Relaxed structures from a DFT study of an O vacancy near the interface of SiO2 on Si(001) (model 3)

They can include metastable forms and reference structures, such as a clean host or a free molecule. Learned potentials proposed many of the starting structures, and made any amorphous part.

A reaction's end (H8O68Si133), relaxed in HSE06:
209
Lattice="10.8886 0 0 0 10.8886 0 0.5359 0.1607 30.0152" pbc="T T T"
O 2.837 8.202 0.178
O 8.334 2.722 0.279
Si 1.684 7.11 0.627
Si 3.956 9.324 0.648
Si 1.315 1.3 0.739
Si 4.437 4.123 0.657
Si 7.271 1.575 0.799
Si 7.486 7.396 0.805
Si 9.177 9.119 0.772
Si 9.45 3.79 0.857
Si 2.852 5.427 1.867
Si 2.848 0.039 1.994
Si 8.347 5.533 2.001
Si 0.119 8.217 1.993
Si 5.603 8.225 1.965
Si 5.699 2.781 2.083
Si 8.325 10.86 2.119
Si 0.066 2.631 2.192
Si 4.244 1.399 3.348
Si 1.512 4.103 3.334
Si 4.245 6.78 3.282
Si 7.002 4.18 3.424
Si 9.739 6.807 3.401
Si 1.477 9.579 3.371
Si 6.863 9.584 3.426
Si 9.652 1.285 3.538
Si 2.874 2.756 4.707
Si 5.576 5.487 4.741
Si 2.875 8.167 4.654
Si 8.299 8.185 4.704
Si 5.552 0.058 4.78
Si 8.312 2.754 4.776
Si 0.189 5.448 4.752
Si 0.164 10.864 4.833
Si 1.52 1.396 6.104
Si 6.932 1.411 6.124
Si 4.223 4.116 6.09
Si 9.701 4.094 6.11
Si 1.541 6.83 6.081
Si 6.947 6.844 6.094
Si 4.194 9.535 6.074
Si 9.645 9.515 6.123
Si 8.315 5.461 7.432
Si 0.146 8.162 7.439
Si 5.576 8.206 7.447
Si 2.856 10.903 7.446
Si 0.155 2.735 7.475
Si 5.576 2.769 7.46
Si 2.878 5.476 7.465
Si 8.3 10.918 7.464
Si 4.213 1.394 8.784
Si 9.665 1.382 8.837
Si 1.515 4.1 8.819
Si 6.956 4.117 8.809
Si 4.235 6.845 8.833
Si 9.681 6.805 8.793
Si 1.484 9.543 8.798
Si 6.922 9.57 8.818
Si 8.302 8.17 10.117
Si 5.554 0.069 10.158
Si 2.882 2.74 10.169
Si 8.295 2.756 10.189
Si 11.029 5.448 10.161
Si 5.612 5.476 10.173
Si 2.848 8.213 10.177
Si 11.028 10.891 10.174
Si 1.526 1.363 11.514
Si 6.886 1.424 11.544
Si 4.256 4.107 11.524
Si 9.668 4.118 11.546
Si 1.505 6.799 11.513
Si 6.979 6.834 11.531
Si 9.635 9.512 11.487
Si 4.187 9.626 11.524
Si 11.054 2.723 12.827
Si 10.968 8.114 12.833
Si 5.588 8.252 12.782
Si 8.225 10.863 12.794
Si 2.914 5.47 12.867
Si 8.322 5.479 12.944
Si 5.569 2.801 12.978
Si 2.852 10.952 12.974
Si 9.609 1.336 14.049
Si 1.551 4.067 14.178
Si 4.29 6.921 14.159
Si 1.431 9.448 14.155
Si 6.882 9.55 14.227
Si 9.678 6.824 14.344
Si 4.206 1.467 14.392
Si 6.948 4.184 14.358
Si 10.867 10.774 15.388
Si 8.38 2.69 15.503
Si 2.828 8.147 15.518
Si 11.144 5.402 15.567
Si 8.24 8.224 15.624
Si 3.028 3.063 15.744
Si 5.714 5.795 15.651
Si 5.581 10.921 15.651
O 1.04 0.862 16.162
Si 10.111 3.665 16.741
Si 7.246 1.186 16.901
Si 4.025 4.843 16.86
Si 1.947 6.425 16.872
Si 4.008 9.639 16.863
Si 9.377 9.782 16.888
Si 0.821 2.038 17.247
O 2.342 2.621 17.217
Si 6.898 7.16 17.231
O 8.331 10.945 17.453
H 3.084 10.564 17.574
O 6.59 2.116 18.081
H 9.659 4.044 18.091
O 10.075 8.95 18.125
O 4.843 4.199 18.153
O 1.157 7.091 18.169
Si 5.366 8.55 18.371
O 11.217 1.344 18.617
Si 6.161 3.508 18.8
H 1.691 4.275 18.803
O 7.45 4.508 18.836
O 9.571 6.422 18.866
Si 10.68 7.623 18.857
H 1.144 4.643 19.148
Si 7.986 6.04 19.081
O 5.987 9.804 19.248
O 4.731 7.517 19.494
Si 10.901 1.219 20.187
O 5.742 3.159 20.305
O 11.077 8.079 20.358
O 9.305 1.111 20.509
O 7.773 6.312 20.685
Si 5.641 10.373 20.73
O 0.685 10.719 20.696
O 4.688 0.78 20.751
O 0.604 2.527 20.893
O 3.208 2.894 21.058
Si 4.555 7.638 21.108
Si 4.702 2.332 21.21
Si 10.937 9.366 21.322
O 7.032 10.812 21.404
O 3.054 7.165 21.47
O 4.865 9.181 21.517
Si 8.598 0.156 21.623
O 1.565 4.885 21.584
O 9.353 9.615 21.574
Si 1.773 3.264 21.712
O 5.571 6.696 21.926
Si 7.058 6.113 22.134
Si 2.37 6.027 22.394
O 7.004 4.558 22.597
O 5.256 2.518 22.72
O 0.79 9.101 22.721
O 8.802 0.822 23.071
O 1.626 2.723 23.219
O 3.55 5.231 23.157
O 7.769 6.944 23.333
O 1.438 6.707 23.514
Si 6.253 3.481 23.556
H 2.069 3.18 23.938
Si 0.7 8.071 23.955
O 10.065 7.72 24.272
O 7.286 2.538 24.354
Si 8.143 1.176 24.492
O 5.4 4.295 24.668
Si 3.999 5.085 24.689
Si 8.614 7.211 24.69
O 7.207 10.817 24.968
O 1.374 8.719 25.252
O 2.81 4.205 25.363
O 4.151 6.538 25.355
O 9.367 1.447 25.51
O 8.742 5.819 25.523
O 7.975 8.368 25.638
O 5.466 8.829 25.769
Si 6.913 9.555 25.947
H 2.9 10.617 25.921
O 0.797 2.703 26.196
Si 2.176 9.454 26.444
Si 4.577 7.648 26.451
Si 10.188 2.239 26.645
Si 2.076 3.57 26.656
O 9.379 3.61 26.981
Si 8.998 5.19 26.993
O 3.246 8.364 27.034
O 3.156 2.618 27.38
O 5.331 4.153 27.448
O 6.962 10.171 27.453
O 1.667 4.781 27.63
O 5.419 6.836 27.582
O 1.126 9.96 27.57
O 10.22 6.021 27.69
O 5.414 1.446 27.769
O 7.636 5.374 27.837
O 10.37 1.182 27.867
Si 4.612 2.82 28.044
Si 6.057 5.447 28.128
Si 6.186 0.226 28.518
Si 0.6 5.531 28.579
Si 11.055 10.777 28.582
O 9.959 9.756 29.213
O 1.393 6.726 29.321
O 5.126 10.194 29.327
H 7.742 7.307 29.389
O 7.238 0.923 29.517
O 4.457 3.12 29.627
O 10.914 4.466 29.637
O 5.812 5.352 29.732
H 2.411 2.413 29.795
O 0.993 0.378 29.876

A reaction's end (H8O68Si133), relaxed in HSE06:
209
Lattice="10.8886 0 0 0 10.8886 0 0.5359 0.1607 30.0152" pbc="T T T"
O 2.825 8.204 0.194
O 8.322 2.724 0.288
Si 1.674 7.109 0.641
Si 1.297 1.298 0.743
Si 4.412 4.129 0.653
Si 3.939 9.328 0.668
Si 7.254 1.579 0.805
Si 7.468 7.399 0.813
Si 9.159 9.122 0.778
Si 9.439 3.791 0.868
Si 2.839 5.43 1.883
Si 2.829 0.042 2.006
Si 8.331 5.535 2.006
Si 0.102 8.219 1.998
Si 5.588 8.228 1.98
Si 5.677 2.785 2.081
Si 8.308 10.863 2.127
Si 0.053 2.63 2.202
Si 1.499 4.103 3.347
Si 4.232 6.782 3.297
Si 4.229 1.402 3.356
Si 6.984 4.181 3.425
Si 9.722 6.808 3.406
Si 1.46 9.58 3.38
Si 6.85 9.586 3.44
Si 9.637 1.285 3.548
Si 2.862 2.757 4.719
Si 2.858 8.171 4.665
Si 8.287 8.185 4.715
Si 5.537 0.063 4.791
Si 8.295 2.757 4.783
Si 0.171 5.451 4.759
Si 5.565 5.487 4.751
Si 0.15 10.864 4.843
Si 1.508 1.395 6.115
Si 6.919 1.415 6.135
Si 4.214 4.115 6.101
Si 9.685 4.097 6.118
Si 1.522 6.835 6.089
Si 6.936 6.843 6.106
Si 4.179 9.54 6.086
Si 9.635 9.513 6.133
Si 8.303 5.462 7.449
Si 0.14 2.737 7.482
Si 5.567 2.77 7.48
Si 2.862 5.479 7.463
Si 0.134 8.166 7.46
Si 5.563 8.207 7.454
Si 2.844 10.907 7.463
Si 8.291 10.917 7.467
Si 4.203 1.396 8.807
Si 9.653 1.38 8.842
Si 1.507 4.104 8.818
Si 6.948 4.117 8.834
Si 4.215 6.844 8.832
Si 9.666 6.807 8.812
Si 1.474 9.55 8.82
Si 6.914 9.573 8.821
Si 8.282 8.175 10.133
Si 5.557 0.066 10.171
Si 8.288 2.742 10.207
Si 2.869 2.755 10.181
Si 11.025 5.445 10.165
Si 5.583 5.48 10.18
Si 2.845 8.214 10.189
Si 11.018 10.906 10.194
Si 1.52 1.387 11.534
Si 4.247 4.107 11.549
Si 9.68 4.098 11.546
Si 1.5 6.797 11.517
Si 6.935 6.843 11.535
Si 9.616 9.527 11.496
Si 4.201 9.616 11.535
Si 6.876 1.417 11.577
Si 10.957 8.12 12.814
Si 5.577 8.257 12.848
Si 8.217 10.862 12.839
Si 11.064 2.738 12.886
Si 8.277 5.442 12.876
Si 2.912 5.481 12.888
Si 2.882 0.086 12.95
Si 5.551 2.794 13.013
Si 9.595 1.347 14.095
Si 1.452 9.486 14.081
Si 1.574 4.107 14.239
Si 9.596 6.803 14.233
Si 4.257 6.921 14.219
Si 6.877 9.563 14.303
Si 4.197 1.453 14.446
Si 6.952 4.182 14.36
Si 10.912 10.766 15.354
Si 11.006 5.432 15.482
Si 2.796 8.231 15.499
Si 8.336 2.675 15.566
Si 8.245 8.147 15.614
Si 5.727 5.789 15.663
Si 3.026 3.045 15.824
Si 5.594 10.951 15.762
O 1.054 0.869 16.154
Si 10.097 3.683 16.723
Si 1.643 6.628 16.748
Si 9.483 9.654 16.818
Si 4.02 9.618 16.915
Si 7.374 1.09 17.043
Si 4.533 4.377 16.973
H 2.679 5.603 17.002
Si 0.776 2.034 17.24
O 2.277 2.658 17.277
Si 6.944 7.08 17.27
O 8.432 10.779 17.346
O 5.774 3.41 17.475
H 3.122 10.516 17.693
H 9.757 4.118 18.087
H 3.964 4.89 18.241
O 1.116 7.126 18.213
O 10.09 8.931 18.153
Si 5.415 8.499 18.383
O 7.242 1.754 18.548
O 11.12 1.302 18.572
Si 6.617 3.217 18.832
Si 10.675 7.649 18.949
O 7.715 4.395 19.041
O 9.597 6.436 19.001
Si 8.037 5.99 19.168
O 6.04 9.778 19.228
O 4.782 7.501 19.534
O 5.659 3.23 20.117
Si 10.88 1.268 20.161
O 11.11 8.143 20.422
O 4.715 0.82 20.619
O 9.308 1.185 20.566
O 0.614 2.628 20.733
O 7.712 6.37 20.725
Si 5.664 10.407 20.678
O 0.688 10.799 20.726
O 3.202 2.928 20.981
Si 4.697 2.37 21.085
Si 4.561 7.694 21.133
O 1.591 4.971 21.431
Si 10.947 9.447 21.36
O 7.027 10.861 21.394
O 3.046 7.261 21.479
O 4.866 9.248 21.492
Si 8.59 0.202 21.64
Si 1.763 3.35 21.59
O 9.354 9.668 21.575
O 5.538 6.764 22.013
Si 7.021 6.157 22.178
Si 2.332 6.091 22.331
O 5.276 2.544 22.586
O 6.972 4.591 22.602
O 0.776 9.195 22.775
O 8.773 0.836 23.104
O 1.548 2.832 23.098
O 3.474 5.269 23.127
O 1.351 6.734 23.431
O 7.751 6.966 23.376
Si 6.206 3.487 23.514
H 1.969 3.273 23.84
Si 0.674 8.102 23.954
O 7.214 2.539 24.34
O 10.039 7.777 24.29
Si 8.088 1.191 24.509
O 5.308 4.266 24.614
Si 3.932 5.098 24.654
Si 8.603 7.239 24.723
O 7.159 10.826 24.981
O 2.736 4.227 25.328
O 4.119 6.535 25.346
O 1.384 8.674 25.266
O 9.297 1.476 25.54
O 8.752 5.844 25.547
O 7.956 8.385 25.676
O 5.441 8.824 25.764
H 2.875 10.606 25.926
Si 6.878 9.562 25.961
O 0.765 2.695 26.181
Si 4.554 7.641 26.446
Si 2.16 9.441 26.455
Si 2.04 3.576 26.633
Si 10.158 2.247 26.657
O 9.375 3.63 27.008
Si 8.991 5.209 27.017
O 3.235 8.359 27.052
O 3.141 2.638 27.345
O 5.328 4.151 27.437
O 6.922 10.175 27.467
O 1.631 4.778 27.619
O 5.402 6.83 27.571
O 1.101 9.952 27.57
O 10.203 6.041 27.727
O 5.38 1.45 27.779
O 7.622 5.385 27.848
O 10.355 1.182 27.87
Si 4.586 2.832 28.034
Si 6.041 5.448 28.126
Si 6.156 0.236 28.532
Si 0.59 5.531 28.593
Si 11.036 10.775 28.585
O 9.938 9.759 29.219
O 1.399 6.717 29.331
O 5.103 10.206 29.35
H 7.717 7.315 29.398
O 7.217 0.936 29.52
O 4.417 3.142 29.614
O 10.91 4.463 29.652
O 5.788 5.357 29.73
H 2.388 2.409 29.794
O 0.978 0.372 29.878
